oxygen-vacancy–fluorine complex near the interface of SiO2-capped polar GaN, 1.2 Å deep in a-SiO2 on Ga-face GaN (0001), interface 1
functional: HSE06 hybrid DFT
remark: one site in one model; includes a wider rearrangement of the stack; not checked against measurements
F passivation (binding) energy vs. interstitial F at 4.2 Å depth in amorphous SiO2, EC − EF = 0 in GaN, positive if bound: 1.59 eV